We ran r2SCAN meta-GGA on AlTiN (R3m) and found that its crystallographic density Dx is 3.93 g/cc, its energy relative to competing phases is 151 meV/atom, its atomization energy per atom is 5.61 eV/atom and its total density of states (TDOS) at EF is 0.47 per eV per atom.